DFT results

RuRh8 in I4/mmm was studied in GGA-PBEsol, where its C33 equals 488.4 GPa, its C44 equals 223.5 GPa, its Poisson's ratio (Voigt–Reuss–Hill average) equals 0.246, its longitudinal acoustic velocity (polycrystalline average) equals 6.575 km s⁻¹, its speed of sound (shear waves, polycrystal) equals 3.815 km s⁻¹ and its elastic Debye temperature θD equals 529.6 K.
Within GGA-PBEsol, V₃Cu₂ intermetallic in I4/mmm is found to have a C33 of 303.4 GPa, a C44 of 67.49 GPa, a Poisson's ratio (Voigt–Reuss–Hill average) of 0.329, a longitudinal acoustic velocity (polycrystalline average) of 6.190 km s⁻¹, a speed of sound (shear waves, polycrystal) of 3.122 km s⁻¹ and an elastic Debye temperature θD of 451.1 K.
Within HSE06, CaIr4Zn8 in I4/mmm is found to have a C33 of 281.8 GPa, a C44 of 67.54 GPa and a Poisson's ratio (Voigt–Reuss–Hill average) of 0.293.
Within GGA-PBEsol, the strontium platinum silicide Sr₂Pt₄Si₃ in I-4m2 is found to have a C33 of 195.4 GPa, a C44 of 49.77 GPa, a Poisson's ratio (Voigt–Reuss–Hill average) of 0.340, a longitudinal acoustic velocity (polycrystalline average) of 4.221 km s⁻¹, a speed of sound (shear waves, polycrystal) of 2.080 km s⁻¹ and an elastic Debye temperature θD of 260.3 K.
HfZrPtAu intermetallic in P4mm was studied in HSE06, where its C33 equals 219.8 GPa, its C44 equals 86.45 GPa, its Poisson's ratio (Voigt–Reuss–Hill average) equals 0.305, its longitudinal acoustic velocity (polycrystalline average) equals 4.126 km s⁻¹, its speed of sound (shear waves, polycrystal) equals 2.184 km s⁻¹ and its elastic Debye temperature θD equals 272.0 K.
TaTiWMo5 in P42/mmc was studied in GGA-PBEsol, where its C33 equals 445.0 GPa, its C44 equals 86.82 GPa, its highest zone-center phonon frequency of the computed cell equals 300.0 cm^-1, its mixing enthalpy with respect to P42/mmc TaW₂Mo₅ and P42/mmc TaTi₂Mo₅ equals -32.60 meV/atom, its Poisson's ratio (Voigt–Reuss–Hill average) equals 0.319 and its longitudinal acoustic velocity (polycrystalline average) equals 5.780 km s⁻¹.
Within GGA-PBEsol, Zr₃RuZn₂ intermetallic in P4/mmm is found to have a C33 of 165.4 GPa, a C44 of 61.10 GPa, a Poisson's ratio (Voigt–Reuss–Hill average) of 0.338, a longitudinal acoustic velocity (polycrystalline average) of 5.072 km s⁻¹, a speed of sound (shear waves, polycrystal) of 2.509 km s⁻¹ and an elastic Debye temperature θD of 322.9 K.
Within HSE06, Hf2AlGe4 in P-4m2 is found to have a C33 of 141.9 GPa, a C44 of 74.74 GPa and a Poisson's ratio (Voigt–Reuss–Hill average) of 0.266.
FeCaPN in P4/nmm was studied in r²SCAN, where its C33 equals 294.4 GPa, its C44 equals 90.14 GPa, its Poisson's ratio (Voigt–Reuss–Hill average) equals 0.250, its longitudinal acoustic velocity (polycrystalline average) equals 7.774 km s⁻¹, its speed of sound (shear waves, polycrystal) equals 4.490 km s⁻¹ and its elastic Debye temperature θD equals 626.1 K.
Within GGA-PBEsol, CaNi₂Ga₂ intermetallic in P4/nmm is found to have a C33 of 119.6 GPa, a C44 of 31.60 GPa, a Poisson's ratio (Voigt–Reuss–Hill average) of 0.390, a longitudinal acoustic velocity (polycrystalline average) of 4.596 km s⁻¹, a speed of sound (shear waves, polycrystal) of 1.952 km s⁻¹ and an elastic Debye temperature θD of 259.8 K.
the magnesium copper phosphide MgCuP in P6₃/mmc was studied in GGA-PBEsol, where its C33 equals 100.4 GPa, its C44 equals 16.24 GPa and its Poisson's ratio (Voigt–Reuss–Hill average) equals 0.347.
Within HSE06, Ti3Pt2NiAl3 in P-62m is found to have a C33 of 197.1 GPa, a C44 of 104.0 GPa, a highest zone-center phonon frequency of the computed cell of 367.3 cm^-1, a Poisson's ratio (Voigt–Reuss–Hill average) of 0.300, a longitudinal acoustic velocity (polycrystalline average) of 5.791 km s⁻¹ and a speed of sound (shear waves, polycrystal) of 3.098 km s⁻¹.
Zr₅RuCo₄ intermetallic in P4/mmm was studied in GGA-PBEsol, where its C33 equals 207.2 GPa, its C44 equals 43.91 GPa, its largest local spin magnetic moment μ_spin equals 0.000 μB, its Poisson's ratio (Voigt–Reuss–Hill average) equals 0.352, its longitudinal acoustic velocity (polycrystalline average) equals 5.042 km s⁻¹ and its speed of sound (shear waves, polycrystal) equals 2.406 km s⁻¹.
Within GGA-PBEsol, the lanthanum cobalt aluminum silicide La₃CoAl₃Si₂ in P-62m is found to have a C33 of 154.2 GPa, a C44 of 80.40 GPa, a Poisson's ratio (Voigt–Reuss–Hill average) of 0.245, a longitudinal acoustic velocity (polycrystalline average) of 5.267 km s⁻¹, a speed of sound (shear waves, polycrystal) of 3.061 km s⁻¹ and an elastic Debye temperature θD of 367.5 K.
Within GGA-PBEsol, In₂GeSTe₂ in P3m1 is found to have a C33 of 58.83 GPa, a C44 of 14.25 GPa, a Poisson's ratio (Voigt–Reuss–Hill average) of 0.365, a longitudinal acoustic velocity (polycrystalline average) of 3.341 km s⁻¹, a speed of sound (shear waves, polycrystal) of 1.542 km s⁻¹ and an elastic Debye temperature θD of 175.5 K.
Within GGA-PBEsol, Pt4Pd5Zn4 in I4/m is found to have a C33 of 259.0 GPa, a C44 of 91.88 GPa, a Poisson's ratio (Voigt–Reuss–Hill average) of 0.367, a longitudinal acoustic velocity (polycrystalline average) of 4.438 km s⁻¹, a speed of sound (shear waves, polycrystal) of 2.031 km s⁻¹ and an elastic Debye temperature θD of 281.4 K.